First-principles data

- I4/mcm Cr5B3 (112) on a C2/c LaNbO4 (110) substrate: r2SCAN+rVV10 with HSE06 band edges (remark: this method failed a lab check: a barrier's change between two metals on one substrate) n-type SBH 0.92 eV, p-type SBH 4.34 eV
- GaN channel with an a-La0.7Si0.3O1.41N0.16 dielectric: r2SCAN with hybrid band edges (remark: a learned potential made the glass; this method failed a lab check: barrier for electrons) barrier height for electrons going from GaN to La0.7Si0.3O1.41N0.16 1.976 eV
- Co on 6H-SiC(000-1): r2SCAN with HSE06 band edges (remark: this method failed its lab check) n-type SBH 1.12 eV, p-type SBH 1.79 eV; vs lab value: Co on SiC (6H): Schottky barrier for electrons = 1.39 eV (300 K, n-type, linear fit in T, C-V)
- Pnma FeB (110) on an I-4 ZnAl2Te4 (100) substrate: r2SCAN+rVV10 with HSE06 band edges (remark: this method failed a lab check: a barrier's change between two metals on one substrate) n-type SBH 1.38 eV, p-type SBH 0.81 eV
- amorphous Zr0.9Al0.1O1.95 on monolayer WSe2: r2SCAN with hybrid band edges (remark: a learned potential made the glass; this method failed its lab check) barrier height for electrons going from WSe2 to Zr0.9Al0.1O1.95 1.138 eV, barrier height for holes going from WSe2 to Zr0.9Al0.1O1.95 2.744 eV
- Pnma Ni2Si (100) on a R-3m NaInS2 (10-11) substrate: r2SCAN+rVV10 with HSE06 band edges (remark: this method failed a lab check: a barrier's change between two metals on one substrate) n-type SBH 0.84 eV, p-type SBH 1.96 eV
- 4H-SiC channel with an a-B0.7Sr0.3O1.35 dielectric: r2SCAN with hybrid band edges (remark: a learned potential made the glass; this method failed a lab check: barrier for electrons) barrier height for electrons going from 4H-SiC to B0.7Sr0.3O1.35 1.613 eV
- NbAl3/Ge (001) interface: r2SCAN with HSE06 band edges (remark: this method failed its lab check) n-type SBH 0.52 eV, p-type SBH 0.13 eV
- Ti3AlC2 on Si(110): r2SCAN with HSE06 band edges (remark: this method failed its lab check) n-type SBH 0.32 eV, p-type SBH 0.79 eV
- ErSi/ZnTe (110) interface: r2SCAN with HSE06 band edges (remark: this method failed a lab check: a barrier's change between two contacts on one III–V crystal; this method failed a lab check: a barrier's change between two nitrides or other such compounds on Si or Ge; 4f levels left out) n-type SBH 0.83 eV, p-type SBH 1.12 eV
- RuZn3/diamond (001) interface: r2SCAN with HSE06 band edges (remark: this method failed its lab check) n-type SBH 4.89 eV, p-type SBH 0.40 eV
- TaSe2/single-layer HfS2 contact: r2SCAN+rVV10 with HSE06 band edges (remark: this method failed a lab check: a barrier's change between two contacts, against spectra) n-type SBH 0.727 eV, p-type SBH 1.327 eV
- 4H-SiC channel with an a-Dy0.8Be0.2O1.4 dielectric: r2SCAN with hybrid band edges (remark: a learned potential made the glass; this method failed a lab check: barrier for electrons; 4f levels left out) barrier height for electrons going from 4H-SiC to Dy0.8Be0.2O1.4 0.32 eV
- TiSb/β-Ga2O3 (100) interface: r2SCAN with HSE06 band edges (remark: this method failed its lab check) n-type SBH 0.05 eV, p-type SBH 4.14 eV
- In (101)/Zr-terminated SrZrO3 (101) (orthorhombic perovskite type) stack: r2SCAN+rVV10 with HSE06 band edges n-type SBH 1.54 eV
- Rh on H-terminated diamond(110): r2SCAN with HSE06 band edges (remark: this method failed its lab check) n-type SBH 4.84 eV, p-type SBH 0.46 eV
- LuSi/AlGaAs2 (110) interface: r2SCAN with HSE06 band edges (remark: this method failed its lab check) n-type SBH 0.83 eV, p-type SBH 0.91 eV
- R3m NiS(11-20) on P3121 Te(10-10): r2SCAN+rVV10 with HSE06 band edges (remark: this method failed a lab check: a barrier's change between two metals on one substrate) n-type SBH 0.46 eV, p-type SBH -0.05 eV
- TaIr/diamond (111) interface: r2SCAN with HSE06 band edges (remark: this method failed its lab check) n-type SBH 4.18 eV, p-type SBH 1.12 eV
- monolayer PtSe2 on Ti3C2Cl2: r2SCAN+rVV10 with HSE06 band edges (remark: this method failed a lab check: a barrier's change between two contacts, against spectra) n-type SBH 0.538 eV, p-type SBH 1.204 eV
- Be (0001)/Sc2O3 (110) (bixbyite type) stack: r2SCAN+rVV10 with HSE06 band edges n-type SBH 2.24 eV
- Cd(0001) on CaF2(111) (fluorite structure): r2SCAN+rVV10 with HSE06 band edges n-type SBH 3.44 eV
- MoRh3/AlGaN2 (10-10) interface: r2SCAN with HSE06 band edges (remark: this method failed its lab check) n-type SBH 2.20 eV, p-type SBH 1.99 eV
- R-3m PtCoO2 (0001) on a P2/c Lu2WO6 (001) substrate: r2SCAN+rVV10 with HSE06 band edges (remark: this method failed a lab check: a barrier's change between two metals on one substrate) n-type SBH 1.44 eV, p-type SBH 3.30 eV
- P63/mmc ZrNi3(0001) on R-3m RbNdSe2(0001): r2SCAN+rVV10 with HSE06 band edges (remark: this method failed a lab check: a barrier's change between two metals on one substrate; 4f levels left out) n-type SBH 2.44 eV, p-type SBH 0.07 eV
- ScCo/3C-SiC (110) interface: r2SCAN with HSE06 band edges (remark: this method failed its lab check) n-type SBH 0.34 eV, p-type SBH 1.88 eV
- In (101)/ZnF2 (110) (rutile type) stack: r2SCAN+rVV10 with HSE06 band edges n-type SBH 0.81 eV
- P6/mmm HfB2 (10-11) on a R-3m B6As (10-11) substrate: r2SCAN+rVV10 with HSE06 band edges (remark: this method failed a lab check: a barrier's change between two metals on one substrate) n-type SBH 1.66 eV, p-type SBH 1.73 eV
- Ta3B4/c-BN (110) interface: r2SCAN with HSE06 band edges (remark: this method failed its lab check) n-type SBH 2.94 eV, p-type SBH 2.84 eV
- Yb/InAlP2 (110) interface: r2SCAN with HSE06 band edges (remark: this method failed a lab check: a barrier's change between two contacts on one III–V crystal; this method failed a lab check: a barrier's change between two nitrides or other such compounds on Si or Ge) n-type SBH 0.88 eV, p-type SBH 1.36 eV
- Hf2Si/Si (110) interface, with segregated Mo: r2SCAN with HSE06 band edges (remark: this method failed its lab check) n-type SBH 0.44 eV, p-type SBH 0.68 eV
- Y2In on Ge(111): r2SCAN with HSE06 band edges (remark: this method failed its lab check) n-type SBH 0.41 eV, p-type SBH 0.25 eV